DFT results

Crystal	System	Functional	Remark	Result
2L-Ta2Te	-	r2SCAN+rVV10	-	out-of-plane interlayer stiffness 64.7 GPa/nm; tangential interface stiffness (Kt) 10.3 GPa/nm; gap between the layers' outermost nuclei 3.247 Å
GaN covered by a-B0.6Hf0.4O1.7	-	dielectric-dependent PBE0	a learned potential made the glass	calculated insulator band gap 7.887 eV
Cu3Au (111) in contact with Mo2N (100)	-	r2SCAN+rVV10	-	ideal work of separation 2.99 J/m2; adhesion energy Wad (capped at twice the metal's surface energy) 2.99 J/m2; vertical distance across the interface 2.38 Å
amorphous In0.7Hf0.3O1.65 on 4H-SiC	-	DFT-r2SCAN	a learned potential made the glass	density of the dielectric 7.425 g/cc; ε_inf (insulator) 4.184
TiRh3 contact to 6H-SiC (0001)	-	r2SCAN with HSE06 band edges	this method failed its lab check	Schottky barrier Φn 1.18 eV; Schottky barrier Φp 1.73 eV
P4/nmm LaOF (001)/I-42m Cu2CdSnTe4 (001) interface	-	r2SCAN+rVV10 with HSE06 band edges	-	valence band step from the substrate to the film -2.18 eV; conduction band step from the substrate to the film 3.70 eV
ErPt3 contact to AlGaN2 (000-1)	-	DFT-r2SCAN	-	interface energy E_int 1.40 J/m2
Sr0.5Pb0.5Zr0.75Ti0.25O3/KNbO3 grown on KTa0.75Nb0.25O3(001)	-	a dielectric-dependent hybrid+SOC	-	valence band step from the second layer to the first layer 0.909 eV; calculated energy gap of the first layer 3.562 eV; calculated energy gap of the second layer 2.901 eV
F-43m AlP (110)/P6_3/mmc WSe2 (0001) interface	-	r2SCAN+rVV10 with HSE06 band edges	-	valence band step from the substrate to the film -1.30 eV; conduction band step from the substrate to the film -0.45 eV
β-Ga1.75Al0.25O3/β-Ga0.5Al1.5O3 grown on β-AlGaO3(−201)	-	a dielectric-dependent hybrid+SOC	this method failed a lab check: barrier for holes	valence band step from the second layer to the first layer 0.386 eV
InAs/InP0.375As0.625 grown on InP(001)	-	HSE06+SOC	-	conduction band step from the first layer to the second layer 0.181 eV; valence band step from the second layer to the first layer 0.197 eV; calculated energy gap of the first layer 0.319 eV; calculated energy gap of the second layer 0.697 eV
Nb(110) on TiC(001) (rock salt structure)	-	r2SCAN+rVV10	-	ideal work of separation 3.83 J/m2; adhesion energy Wad (capped at twice the metal's surface energy) 3.83 J/m2; contact angle 57 degrees; vertical distance across the interface 1.52 Å
S replacing Sb at the interface between InAs and the GaSb(001) substrate	1.33×10¹⁴ per cm²	DFT-HSE06	-	energy to transfer the dopant from the GaSb interior to the interface -0.29 eV
GaSb0.0625P0.9375/AlP0.9375As0.0625 grown on GaP(001)	-	HSE06+SOC	-	conduction band step from the first layer to the second layer -0.561 eV; valence band step from the second layer to the first layer 0.804 eV; calculated energy gap of the first layer 1.892 eV; calculated energy gap of the second layer 2.135 eV
GaN covered by a-P0.8Sc0.2O2.3	-	r2SCAN with hybrid band edges	a learned potential made the glass	valence band offset (barrier for holes from the semiconductor into the insulator) 1.346 eV
I-42d MgGeAs2 (001)/P-4m2 AlInAs2 (001) [zincblende (100)] interface	-	DFT-HSE06	not checked against measurements	valence band step from the substrate to the film 0.04 eV; conduction band step from the substrate to the film 0.16 eV